{"formula": "fluorinated m-HfO2(-111) at a coverage of 18.3 F atoms nm⁻²", "case": "O atom (bonded to C, and to Hf of the surface; accepting an H bond from O) of intact adsorbed hexafluoroacetylacetone (enol), adsorbate coverage of 0.76 per nm²", "xc": "PBEsol ΔSCF on r2SCAN+rVV10 geometries", "remark": "its lab check passed, but had no case like this; the surface is metastable, as it has a lower form; a bond of the surface opens", "BE(O 1s) relative to E_vac of the surface prior to adsorption (single-line experimental calibration) [eV]": 539.03, "E_B(O 1s) − E_B(substrate O 1s) [eV]": 1.20}
{"formula": "a-HfO2 between two TaN(001) contacts (4.8 extra O/nm²)", "case": "O atom (bonded to 3 Hf at 2.09 to 2.15 Å; 1.9 Å from the defect's centre; 4.3 Å into the amorphous HfO2 from the electrode's outer plane) at an O vacancy (3.8 Å into the amorphous HfO2 from the electrode's outer plane) in a stack", "xc": "PBEsol ΔSCF on r2SCAN geometries", "remark": "atoms' shifts narrowly missed their lab check; one small model of the interface; the stack has a lower, rebuilt form; the oxide's binding energies are probably too high", "O 1s BE (vs. E_F, calibrated to one measured line) [eV]": 531.73}